Relaxed structures from a DFT study of Al(C2H5)3 adsorbed on Al-terminated γ-TiAl(110) precovered with 6.6 I per nm²

They can include metastable forms and reference structures, such as a clean host or a free molecule. Learned potentials proposed many of the starting structures, and made any amorphous part.

A slab (Al49C6H15I9Ti36), relaxed in rev-vdW-DF2 with the first 48 atoms held:
115
Lattice="12.1905 0 0 -4.0635 11.2331 0 0 0 30" pbc="T T F"
Al 0 1.404 6
Al 4.064 1.404 6
Al 8.127 1.404 6
Al 0 4.212 6
Al 4.064 4.212 6
Al 8.127 4.212 6
Al 0 7.021 6
Al 4.064 7.021 6
Al 8.127 7.021 6
Al 0 9.829 6
Al 4.064 9.829 6
Al 8.127 9.829 6
Ti 2.032 0 7.404
Ti 6.095 0 7.404
Ti 10.159 0 7.404
Ti 2.032 2.808 7.404
Ti 6.095 2.808 7.404
Ti 10.159 2.808 7.404
Ti -2.032 5.617 7.404
Ti 2.032 5.617 7.404
Ti 6.095 5.617 7.404
Ti -2.032 8.425 7.404
Ti 2.032 8.425 7.404
Ti 6.095 8.425 7.404
Al 0 1.404 8.808
Al 4.064 1.404 8.808
Al 8.127 1.404 8.808
Al 0 4.212 8.808
Al 4.064 4.212 8.808
Al 8.127 4.212 8.808
Al 0 7.021 8.808
Al 4.064 7.021 8.808
Al 8.127 7.021 8.808
Al 0 9.829 8.808
Al 4.064 9.829 8.808
Al 8.127 9.829 8.808
Ti 2.032 0 10.212
Ti 6.095 0 10.212
Ti 10.159 0 10.212
Ti 2.032 2.808 10.212
Ti 6.095 2.808 10.212
Ti 10.159 2.808 10.212
Ti -2.032 5.617 10.212
Ti 2.032 5.617 10.212
Ti 6.095 5.617 10.212
Ti -2.032 8.425 10.212
Ti 2.032 8.425 10.212
Ti 6.095 8.425 10.212
Al 0.012 1.434 11.572
Al 4.058 1.427 11.627
Al 8.142 1.353 11.617
Al -0.011 4.246 11.601
Al 8.146 4.166 11.573
Al 8.148 7.002 11.562
Al -0.025 7.06 11.629
Al 8.136 9.834 11.561
Al 4.048 4.244 11.664
Al 4.07 9.771 11.719
Al -0.002 9.85 11.688
Al 4.052 7.012 11.8
Ti 10.21 2.787 12.929
Ti -2.127 8.424 12.929
Ti 1.978 0.059 12.965
Ti 6.167 2.746 13.004
Ti 1.915 2.931 13.021
Ti 6.273 5.582 12.965
Ti 10.12 5.592 12.961
Ti 6.267 8.399 13.042
Ti 2.045 11.211 13.022
Ti 6.187 11.21 12.97
Ti 1.804 5.718 13.165
Ti 1.922 8.421 13.252
Al 3.901 1.347 14.335
Al 8.365 1.286 14.39
Al -0.024 1.436 14.402
Al 8.254 4.184 14.383
Al 4.201 4.443 14.351
Al 8.191 9.822 14.44
Al 8.23 6.975 14.484
Al -0.16 4.224 14.558
Al -0.481 7.032 14.562
Al -0.807 9.836 14.798
Al 5.435 6.954 15.11
Al 5.261 9.819 15.072
I 1.869 10.212 15.563
I 2.598 6.705 15.673
I 3.845 2.862 16.595
I 7.968 2.683 16.677
I 0.43 0.027 16.778
I -0.967 8.174 17.063
I -0.378 4.05 17.199
I 7.186 6.688 17.171
I 4.883 9.996 17.612
H 2.805 5.166 18.573
H 1.823 7.539 18.764
H 1.801 1.946 18.969
H 9.696 5.306 19.229
H 3.523 7.499 19.272
C 2.454 5.58 19.539
C 2.517 7.114 19.51
H -0.703 6.969 19.945
Al 0.677 4.789 19.961
C 1.773 2.007 20.07
H -0.354 2.437 20.263
H 3.179 5.193 20.281
C 9.938 5.476 20.291
H 1.708 0.972 20.447
H 2.748 2.408 20.389
C 0.612 2.891 20.547
C -0.818 5.998 20.462
H 2.227 7.549 20.48
H 9.182 6.175 20.687
H 9.791 4.513 20.807
H -0.642 6.233 21.532
H 0.597 2.914 21.655

A slab (Al49C6H15I9Ti36), relaxed in rev-vdW-DF2 with the first 48 atoms held:
115
Lattice="12.1905 0 0 -4.0635 11.2331 0 0 0 30" pbc="T T F"
Al 0 1.404 6
Al 4.064 1.404 6
Al 8.127 1.404 6
Al 0 4.212 6
Al 4.064 4.212 6
Al 8.127 4.212 6
Al 0 7.021 6
Al 4.064 7.021 6
Al 8.127 7.021 6
Al 0 9.829 6
Al 4.064 9.829 6
Al 8.127 9.829 6
Ti 2.032 0 7.404
Ti 6.095 0 7.404
Ti 10.159 0 7.404
Ti 2.032 2.808 7.404
Ti 6.095 2.808 7.404
Ti 10.159 2.808 7.404
Ti -2.032 5.617 7.404
Ti 2.032 5.617 7.404
Ti 6.095 5.617 7.404
Ti -2.032 8.425 7.404
Ti 2.032 8.425 7.404
Ti 6.095 8.425 7.404
Al 0 1.404 8.808
Al 4.064 1.404 8.808
Al 8.127 1.404 8.808
Al 0 4.212 8.808
Al 4.064 4.212 8.808
Al 8.127 4.212 8.808
Al 0 7.021 8.808
Al 4.064 7.021 8.808
Al 8.127 7.021 8.808
Al 0 9.829 8.808
Al 4.064 9.829 8.808
Al 8.127 9.829 8.808
Ti 2.032 0 10.212
Ti 6.095 0 10.212
Ti 10.159 0 10.212
Ti 2.032 2.808 10.212
Ti 6.095 2.808 10.212
Ti 10.159 2.808 10.212
Ti -2.032 5.617 10.212
Ti 2.032 5.617 10.212
Ti 6.095 5.617 10.212
Ti -2.032 8.425 10.212
Ti 2.032 8.425 10.212
Ti 6.095 8.425 10.212
Al -0.001 1.426 11.615
Al 4.059 1.395 11.64
Al -0.001 4.219 11.576
Al 4.066 4.214 11.586
Al 8.114 4.191 11.584
Al -0.002 7.042 11.617
Al 4.079 7.028 11.621
Al 8.115 7.018 11.595
Al 4.08 9.842 11.577
Al 8.115 9.827 11.603
Al 8.13 1.395 11.656
Al -0.009 9.815 11.704
Ti 2.013 0.054 12.995
Ti 10.1 5.629 13.049
Ti 10.25 0.019 13.109
Ti 6.074 2.731 13.137
Ti 2.006 2.832 13.101
Ti 10.188 2.753 13.147
Ti 2.077 5.703 13.112
Ti 6.092 5.662 13.112
Ti -2.068 8.361 13.062
Ti 2.096 8.423 13.076
Ti 6.108 8.427 13.078
Ti 1.994 11.228 13.097
Al -0.007 4.311 14.147
Al 4.083 4.219 14.172
Al 8.112 4.193 14.168
Al 4.088 9.866 14.152
Al -0.031 7.128 14.302
Al 8.137 7.057 14.344
Al 8.331 9.838 14.253
Al 3.939 1.32 14.586
Al 8.096 1.332 14.586
Al 0.127 1.361 14.62
Al 4.063 7.084 14.585
Al -1.103 9.877 15.048
I 1.595 9.78 15.594
I 10.169 4.022 15.933
I 2.039 4.233 15.913
I 6.23 9.789 15.877
I 6.133 4.285 15.984
Al -1.986 7.692 16.367
H 0.256 6.216 16.544
H 7.528 7.062 16.523
H -1.81 10.775 16.735
C -1.918 9.709 17.062
I 8.078 1.237 17.238
C -0.332 6.876 17.211
C 8.446 7.016 17.156
H -3.018 9.692 17.174
I 0.058 1.412 17.299
I 4.107 1.528 17.254
H 8.597 5.934 17.314
I 3.977 7.152 17.272
H 0.357 7.713 17.417
H -1.278 5.274 18.424
C -1.251 9.664 18.444
H -0.156 9.732 18.372
C -0.558 6.101 18.526
C 8.05 7.643 18.509
H 7.893 8.732 18.451
H 0.386 5.663 18.892
H 7.108 7.206 18.877
H -1.495 8.744 18.991
H -1.594 10.514 19.055
H -0.938 6.756 19.322
H 8.821 7.462 19.271

A slab (Al49C6H15I9Ti36), relaxed in rev-vdW-DF2 with the first 48 atoms held:
115
Lattice="12.1905 0 0 -4.0635 11.2331 0 0 0 30" pbc="T T F"
Al 0 1.404 6
Al 4.064 1.404 6
Al 8.127 1.404 6
Al 0 4.212 6
Al 4.064 4.212 6
Al 8.127 4.212 6
Al 0 7.021 6
Al 4.064 7.021 6
Al 8.127 7.021 6
Al 0 9.829 6
Al 4.064 9.829 6
Al 8.127 9.829 6
Ti 2.032 0 7.404
Ti 6.095 0 7.404
Ti 10.159 0 7.404
Ti 2.032 2.808 7.404
Ti 6.095 2.808 7.404
Ti 10.159 2.808 7.404
Ti -2.032 5.617 7.404
Ti 2.032 5.617 7.404
Ti 6.095 5.617 7.404
Ti -2.032 8.425 7.404
Ti 2.032 8.425 7.404
Ti 6.095 8.425 7.404
Al 0 1.404 8.808
Al 4.064 1.404 8.808
Al 8.127 1.404 8.808
Al 0 4.212 8.808
Al 4.064 4.212 8.808
Al 8.127 4.212 8.808
Al 0 7.021 8.808
Al 4.064 7.021 8.808
Al 8.127 7.021 8.808
Al 0 9.829 8.808
Al 4.064 9.829 8.808
Al 8.127 9.829 8.808
Ti 2.032 0 10.212
Ti 6.095 0 10.212
Ti 10.159 0 10.212
Ti 2.032 2.808 10.212
Ti 6.095 2.808 10.212
Ti 10.159 2.808 10.212
Ti -2.032 5.617 10.212
Ti 2.032 5.617 10.212
Ti 6.095 5.617 10.212
Ti -2.032 8.425 10.212
Ti 2.032 8.425 10.212
Ti 6.095 8.425 10.212
Al -0.002 1.44 11.569
Al 4.063 1.386 11.636
Al 8.14 1.352 11.599
Al 4.062 4.221 11.633
Al 8.127 4.178 11.566
Al -0.011 4.268 11.606
Al 8.131 7.017 11.579
Al 8.118 9.833 11.58
Al 4.069 7.023 11.725
Al -0.014 7.067 11.697
Al -0.004 9.823 11.74
Al 4.082 9.783 11.684
Ti 10.155 2.813 12.89
Ti 1.92 0.034 12.96
Ti 6.155 2.699 12.971
Ti 1.972 2.907 12.978
Ti 6.194 5.572 12.953
Ti 10.073 5.637 12.995
Ti -2.162 8.432 13.049
Ti 6.208 8.413 13.029
Ti 6.167 11.22 12.989
Ti 1.985 5.688 13.073
Ti 2.108 11.155 13.075
Ti 2.044 8.424 13.201
Al 3.886 1.288 14.351
Al 8.319 1.31 14.395
Al -0.065 1.416 14.362
Al 8.178 4.198 14.362
Al -0.199 4.325 14.395
Al 4.253 4.302 14.353
Al 8.096 6.983 14.498
Al 8.123 9.867 14.491
Al 5.228 6.947 15.023
Al 5.088 9.819 14.995
Al -1.139 7.009 15.075
Al -1.222 9.894 15.058
I 2.396 6.683 15.628
I 1.64 10.158 15.617
I 4.057 2.802 16.649
I 0.009 2.842 16.678
I 8.103 2.785 16.69
I 6.933 6.674 17.128
I -2.868 10.212 17.169
I -0.962 6.657 17.603
I 5.081 10.25 17.564
H 3.829 6.3 18.277
H 1.587 8.857 18.422
H 6.039 0.2 18.538
H 0.278 10.984 18.825
C 1.307 10.876 19.217
C 3.597 6.149 19.345
H 2.498 6.151 19.435
C 1.736 9.408 19.37
H 3.942 5.131 19.6
Al 3.586 9.098 20.024
H 5.348 7.217 20.077
H 1.052 8.899 20.078
H 5.401 0.172 20.182
C 4.251 7.237 20.207
H 6.574 10.324 20.422
H 8.373 0.27 20.651
C 4.489 10.507 21.093
H 4.099 6.994 21.279
C 5.99 10.304 21.357
H 6.191 9.33 21.83
H 6.414 11.079 22.016
H 3.948 10.532 22.061

A slab (Al49C6H15I9Ti36), relaxed in rev-vdW-DF2 with the first 48 atoms held:
115
Lattice="12.1905 0 0 -4.0635 11.2331 0 0 0 30" pbc="T T F"
Al 0 1.404 6
Al 4.064 1.404 6
Al 8.127 1.404 6
Al 0 4.212 6
Al 4.064 4.212 6
Al 8.127 4.212 6
Al 0 7.021 6
Al 4.064 7.021 6
Al 8.127 7.021 6
Al 0 9.829 6
Al 4.064 9.829 6
Al 8.127 9.829 6
Ti 2.032 0 7.404
Ti 6.095 0 7.404
Ti 10.159 0 7.404
Ti 2.032 2.808 7.404
Ti 6.095 2.808 7.404
Ti 10.159 2.808 7.404
Ti -2.032 5.617 7.404
Ti 2.032 5.617 7.404
Ti 6.095 5.617 7.404
Ti -2.032 8.425 7.404
Ti 2.032 8.425 7.404
Ti 6.095 8.425 7.404
Al 0 1.404 8.808
Al 4.064 1.404 8.808
Al 8.127 1.404 8.808
Al 0 4.212 8.808
Al 4.064 4.212 8.808
Al 8.127 4.212 8.808
Al 0 7.021 8.808
Al 4.064 7.021 8.808
Al 8.127 7.021 8.808
Al 0 9.829 8.808
Al 4.064 9.829 8.808
Al 8.127 9.829 8.808
Ti 2.032 0 10.212
Ti 6.095 0 10.212
Ti 10.159 0 10.212
Ti 2.032 2.808 10.212
Ti 6.095 2.808 10.212
Ti 10.159 2.808 10.212
Ti -2.032 5.617 10.212
Ti 2.032 5.617 10.212
Ti 6.095 5.617 10.212
Ti -2.032 8.425 10.212
Ti 2.032 8.425 10.212
Ti 6.095 8.425 10.212
Al -0.002 1.44 11.569
Al 4.064 1.384 11.636
Al 8.138 1.352 11.599
Al 4.063 4.22 11.632
Al 8.125 4.179 11.566
Al -0.011 4.268 11.606
Al 8.129 7.02 11.58
Al 8.118 9.834 11.582
Al 4.069 7.024 11.721
Al -0.013 7.067 11.699
Al -0.001 9.822 11.743
Al 4.08 9.784 11.683
Ti 10.152 2.815 12.89
Ti 1.921 0.035 12.961
Ti 6.155 2.696 12.97
Ti 1.974 2.903 12.977
Ti 6.191 5.575 12.952
Ti 10.069 5.64 12.993
Ti 6.201 8.418 13.028
Ti 6.164 11.225 12.986
Ti 1.991 5.685 13.064
Ti -2.163 8.434 13.05
Ti 2.113 11.151 13.091
Ti 2.051 8.419 13.207
Al 3.891 1.29 14.352
Al 8.315 1.318 14.398
Al -0.066 1.417 14.362
Al 8.173 4.204 14.362
Al -0.204 4.33 14.39
Al 4.258 4.3 14.351
Al 8.089 6.987 14.495
Al 8.12 9.869 14.491
Al 5.22 6.951 15.022
Al 5.07 9.825 14.987
Al -1.157 7.009 15.08
Al -1.22 9.895 15.06
I 2.393 6.654 15.621
I 1.645 10.137 15.642
I 4.057 2.812 16.65
I 8.107 2.81 16.69
I 0.014 2.851 16.672
I 6.888 6.683 17.143
I -2.853 10.222 17.174
I 5.143 10.316 17.547
I -0.992 6.647 17.602
H 2.089 8.157 18.303
H 6.204 0.43 18.401
H 3.963 6.394 18.546
H 2.356 5.678 18.808
C 3.074 6.424 19.198
C 2.479 7.837 19.289
H 0.941 10.718 19.305
C 5.797 0.246 19.41
H 5.305 1.181 19.729
H 1.578 7.816 19.933
Al 3.665 9.258 20.01
H 3.405 6.062 20.184
H 5.84 7.932 20.323
H 6.745 10.313 20.331
C 2.839 11.027 20.377
H 7.68 0.575 20.451
C 5.347 8.725 20.915
C 6.353 9.838 21.245
H 2.419 10.951 21.4
H 7.224 9.467 21.81
H 5.893 10.638 21.847
H 5.038 8.219 21.853
